DFT results

At the PBE0-D3(BJ)//ωB97X-D3(BJ) level, the gas-phase dissociation B(SiH3)2 → B(SiH3) + SiH3 (remark: not checked against measurements; a structure keeps a stray imaginary mode) shows a bond dissociation energy at 0 K of 3.53 eV.

According to PBE0-D3(BJ)//ωB97X-D3(BJ), the gas-phase dissociation CF3OO → CF3 + O2 (parent molecule: trifluoromethylperoxyl radical) (remark: not checked against measurements) has a bond dissociation energy at 0 K of 1.51 eV.

At the ωB97M-V//ωB97X-D3(BJ) level, the SiCl + H channel of gas-phase SiHCl dissociation (remark: not checked against measurements) shows a bond dissociation energy at 0 K of 3.14 eV.

At the ωB97M-V//ωB97X-D3(BJ) level, the gas-phase dissociation SiH3(hmds) → SiH2(hmds) + H (hmds: bis(trimethylsilyl)amido) (remark: not checked against measurements) shows a bond dissociation energy at 0 K of 3.89 eV.